monoclinic C9H24Ga2N2 (P2/c); r2SCAN+rVV10; band gap pressure coefficient 217 meV/GPa; computed hydrostatic deformation potential of the gap (dE_g/dlnV) -2.16 eV; computed volume deformation potential of the minimum direct band gap -2.32 eV; bulk modulus 10.0 GPa
CaMo2O(PO4)2 (Pnma); r2SCAN+U; band gap pressure coefficient 9.6 meV/GPa; computed hydrostatic deformation potential of the gap (dE_g/dlnV) -0.84 eV; computed volume deformation potential of the minimum direct band gap -0.84 eV; logarithmic derivative of the magnetic moment with respect to volume 0.05; bulk modulus 87.3 GPa
triclinic BiFe2SnO6 (P1); r2SCAN+U; band gap pressure coefficient -20.8 meV/GPa; computed hydrostatic deformation potential of the gap (dE_g/dlnV) 3.03 eV; computed volume deformation potential of the minimum direct band gap 0.68 eV; logarithmic derivative of the magnetic moment with respect to volume 0.13; bulk modulus 146 GPa
tetragonal WMo2O6 (P4_2/mnm); r2SCAN+U; band gap pressure coefficient -14.9 meV/GPa; computed hydrostatic deformation potential of the gap (dE_g/dlnV) 3.26 eV; computed volume deformation potential of the minimum direct band gap 2.97 eV; logarithmic derivative of the magnetic moment with respect to volume 0.37; bulk modulus 219 GPa
triclinic Ni2InGeO6 (P1); r2SCAN+U; band gap pressure coefficient 1.3 meV/GPa; computed hydrostatic deformation potential of the gap (dE_g/dlnV) -0.27 eV; computed volume deformation potential of the minimum direct band gap -0.58 eV; logarithmic derivative of the magnetic moment with respect to volume 0.57; bulk modulus 199 GPa
Mg2ZnF6 (Pnnm); DFT (r2SCAN); band gap pressure coefficient 38.0 meV/GPa; computed hydrostatic deformation potential of the gap (dE_g/dlnV) -2.45 eV; computed volume deformation potential of the minimum direct band gap -3.05 eV; bulk modulus 64.4 GPa
Cu2Ga2Te3Se (C2); r2SCAN+rVV10; band gap pressure coefficient 72.1 meV/GPa; computed hydrostatic deformation potential of the gap (dE_g/dlnV) -4.40 eV; computed volume deformation potential of the minimum direct band gap -4.40 eV; bulk modulus 61.0 GPa
orthorhombic Mg2MnO4 (Cmmm); r2SCAN+U; band gap pressure coefficient 18.0 meV/GPa; computed hydrostatic deformation potential of the gap (dE_g/dlnV) -2.38 eV; computed volume deformation potential of the minimum direct band gap -1.61 eV; logarithmic derivative of the magnetic moment with respect to volume 0.30; bulk modulus 132 GPa